Calculated properties

With r2SCAN, we obtain for VCo$_{6}$Ga (P4/mmm) a magnetic moment of 0.84 μ_B/atom.